Within r2SCAN+rVV10, a 6-atom Pd cluster on Ru(0001) (lowest flat-lying form) is found to have a shortest Pd-Pd internuclear distance in the cluster of 2.73 Å, a shortest distance to a surface Ru atom of 2.61 Å, a net Bader charge of the cluster of -0.90 e, a Hirshfeld-partitioned net spin moment on the supported cluster of 0.0 Bohr magnetons and a cluster–support adhesion energy, E$_{adh}$ (gas-phase cluster fixed in the adsorbed geometry as reference, positive for binding) of 17.08 eV.

Within r2SCAN+rVV10, a 2-atom Pd cluster on monolayer WSe2 (lowest flat-lying form) is found to have a shortest Pd-Pd internuclear distance in the cluster of 3.02 Å, a shortest distance to a surface Se atom of 2.39 Å, a net Bader charge of the cluster of 0.08 e, a Hirshfeld-partitioned net spin moment on the supported cluster of 0.0 Bohr magnetons and a cluster–support adhesion energy, E$_{adh}$ (gas-phase cluster fixed in the adsorbed geometry as reference, positive for binding) of 3.75 eV.